Computed values

## orthorhombic CuBiHfS4 in Imma, no. 74, neutral vacancy on the Hf sublattice, 28-site supercell, all Δμ = 0 relative to the elemental phases
r²SCAN results
ΔEf: 7.71 eV

## monoclinic Au2Zn2Al in P2/c, no. 13, neutral vacancy on the Zn sublattice (12-fold site), 30-site supercell, all Δμ = 0 relative to the elemental phases
HSE06 results
remark: doubtful: it includes the strain energy of another functional's geometry
ΔEf: 0.87 eV

## Mg2Cd3S5 in Imm2, neutral Cd-on-Mg antisite, 30-atom cell, from the pure elements
OFR2 results
remark: doubtful: it includes the strain energy of another functional's geometry
ΔEf: 1.52 eV

## tetragonal Ca2RuNiGe2 in P-4m2, no. 115, neutral Ge antisite on the Ca site, 24-site supercell, all Δμ = 0 relative to the elemental phases
PET-MAD-S 1.6 (machine-learned potential) results
ΔEf: 1.85 eV